Computed values

Q: What does rev-vdW-DF2 give for the reaction CH3N* → CH2N* + H* on Ni/Si-terminated NiSi(111) (remark: this method missed its lab check)?
A: The forward barrier Ea,fwd, referenced to the adsorbed reactant is 1.01 eV.

Task: estimate the r²SCAN+rVV10//rev-vdW-DF2 result for the reaction Ta(HBr)N* → TaN* + HBr* on N-terminated ε-TaN(10-11) (remark: the same calculation in rev-vdW-DF2 missed its lab check; further bonds break past the saddle).
Answer: forward barrier Ea,fwd, referenced to the adsorbed reactant 0.95 eV

Task: estimate the rev-vdW-DF2 result for CH2NH2* → CH2NH* + H* on Rh(111) (remark: this method missed its lab check).
Answer: forward barrier Ea,fwd, referenced to the adsorbed reactant 1.27 eV

Q: What does optB88-vdW//rev-vdW-DF2 give for the reaction H2O* → OH* + H* on Ru(0001) precovered with 11.8 O per nm² (1.02 nm² cell) (remark: the same calculation in rev-vdW-DF2 missed its lab check on clean surfaces' barriers; the layer rearranges into a higher form than its reference, and a lower one may exist)?
A: The forward barrier Ea,fwd, referenced to the adsorbed reactant is 1.45 eV.

Q: What does rev-vdW-DF2 give for the elementary step CHCHNH2* → CHCHNH* + H* at the Al/Ni-terminated (110) surface of NiAl (remark: this method missed its lab check)?
A: The forward barrier Ea,fwd, referenced to the adsorbed reactant is 0.61 eV.

Task: estimate the rev-vdW-DF2 result for the decomposition of adsorbed SiHF3 to adsorbed SiF3 and adsorbed H on the silicon-terminated (10-11) face of hexagonal MoSi2 (remark: this method missed its lab check; the saddle is mainly another motion than the bond's breaking).
Answer: forward barrier Ea,fwd, referenced to the adsorbed reactant 0.46 eV and energy of the activated complex relative to the reactant in the gas phase 0.22 eV

Q: What does r²SCAN+rVV10//rev-vdW-DF2 give for CH3O* dissociation to CH3* and O* on the Mo/N termination of β-Mo2N(001) (remark: the same calculation in rev-vdW-DF2 missed its lab check)?
A: The forward barrier Ea,fwd, referenced to the adsorbed reactant is 1.52 eV.

Q: What does r²SCAN+rVV10//rev-vdW-DF2 give for SiHBr* → SiBr* + H* on Mo(321) (remark: the same calculation in rev-vdW-DF2 missed its lab check; the path may rise further; only an estimate, as no saddle converged; the top lies below the separated reactants or products)?
A: The forward barrier Ea,fwd, referenced to the adsorbed reactant is 0.14 eV.

Q: What does r²SCAN+rVV10//rev-vdW-DF2 give for the reaction Al(acac)Cl2* → AlCl2* + acac* on Al-terminated θ-CuAl2(001) (acac: acetylacetonate) (remark: the same calculation in rev-vdW-DF2 missed its lab check; an adsorbate has partly split; DFT didn't follow the whole path)?
A: The forward barrier Ea,fwd, referenced to the adsorbed reactant is 0.99 eV.

Q: What does rev-vdW-DF2 give for the reaction Ru(acac)2* → Ru(CH3C(O)CC(CH3)O)(acac)* + H* on Ru/Si-terminated CsCl-type RuSi(110) (acac: acetylacetonate) (remark: this method missed its lab check)?
A: The forward barrier Ea,fwd, referenced to the adsorbed reactant is 2.02 eV.

Task: estimate the RPBE//rev-vdW-DF2 result for SiH3N(CH3)2* → SiH2N(CH3)2* + H* on the Si-terminated Mo3Si(110) surface (remark: the top lies below the separated reactants or products).
Answer: forward barrier Ea,fwd, referenced to the adsorbed reactant 0.13 eV and energy of the activated complex relative to the reactant in the gas phase -0.97 eV

Task: estimate the r²SCAN+rVV10//rev-vdW-DF2 result for the elementary step SiF2CH3* → CH3* + SiF2* on CoSi(100) with mixed Co/Si termination (remark: the same calculation in rev-vdW-DF2 missed its lab check; the slab's lower magnetic state isn't used).
Answer: forward barrier Ea,fwd, referenced to the adsorbed reactant 0.70 eV